According to r2SCAN, a Zn atom (bonded to 4 O; to 5 O without the defect; 2.32 Å from the defect) at an O vacancy (charge 0; the missing O was bonded to 1 In, 1 Ga and 2 Zn; nearest metals Zn at 1.7 Å, Ga at 1.8 Å, Zn at 2.3 Å, In at 2.4 Å and Zn at 2.9 Å) in a-InGaZnO₄ model prepared by cooling at 3 K/ps (remark: not checked against measurements; a learned potential made the glass; with the core hole its sign may differ) has an initial-state Zn 1s core-level shift (CLS) from the mean Zn binding energy in the defect-free film of 0.27 eV and a Zn 1s binding energy shift without final-state effects, relative to the same atom in the absence of the defect of 0.32 eV.